Computed values

Crystal; Symmetry; Case; Theory; Remark; Result
CaMg₃O₁₂; C2; -; r2SCAN meta-GGA; -; mean electron effective mass 1.64 m_e
rhombohedral ScCuO₂; -; Ge dopant on an O site, 1-in-14 replacement; DFT (PBEsol); -; substitution energy 6.87 eV
thortveitite-type In2Ge2O7; C2/m; Ir substituting for In, 1 in 6; PBE0; -; calculated gap between filled and empty levels 2.631 eV
BaCu2Sb2Se6; P-1; (010) surface, 13.6 Å film; r2SCAN meta-GGA; -; electron affinity 4.71 eV
AlIn₂N₂P; Imm2; -; r2SCAN meta-GGA; -; bulk modulus 121 GPa
PdZnF4; I-4; neutral Pd vacancy, 24-atom cell; PBEsol+DMFT; -; "largest lasting moment of a d shell in the paramagnet 0.999 μB; largest instantaneous moment of a d shell 1.207 μB"
SnGe₂Si₉; R3; C dopant on a Ge site (site 2 of 2), 1-in-8 replacement; DD-r2SCANH; -; "calculated widest gap near the Fermi level 0.982 eV; calculated gap between filled and empty levels 0.982 eV"
AgSe₂NbO₇; Cmcm; Al dopant on a Se site, 1-in-8 replacement; rVV10; -; "net spin moment of the cell 1 μB; largest spin moment on one atom 0.287 μB"
Ru2AuAl3; P4/mmm; (110) surface, 8.7 Å film; r2SCAN meta-GGA; -; work function 4.81 eV
ordered CdS₀.₂₅Se₀.₅Te₀.₂₅; I4̄2m; (100) surface plane, 12.2 Å thick; HISS; doubtful: it includes the strain energy of another functional's geometry; surface energy 0.75 J/m2
ordered Rb₀.₅K₀.₅AgTe; P3̄m1; -; MACE-MPA-0 (machine-learned potential); -; "shear modulus (Hill average) 11.99 GPa; Young's modulus (Hill average) 30.20 GPa; elastic constant C11 63.11 GPa; elastic constant C12 29.19 GPa; elastic constant C13 7.25 GPa; elastic constant C33 18.51 GPa"
MnZn₂WO₆; R3; neutral F interstitial, supercell of 40 atoms; HSE06 hybrid DFT; not the ground state; largest shift of a host atom 0.766 Å